DFT results

RhPt<sub>3</sub> (Pm-3m) (+2.4% equibiaxial strain in (001)) was studied in PET-OMat-S (machine-learned potential) (remark: without LO-TO splitting), where its maximum zone-center phonon frequency (no LO-TO splitting) equals 192 1/cm.

Within hybrid DFT (HSE06), Cs<sub>2</sub>Na<sub>2</sub>Mg<sub>4</sub>Sb<sub>3</sub>As (I4mm) is found to have a volumetric mass density of 3.529 g/cm3, an average nearest-neighbour interatomic distance of 3.064 Å, a unit cell dimension a of 6.622 Å, a lattice parameter c of 18.23 Å and a Na-site bond length averaged over the 8 nearest neighbours of 3.357 Å.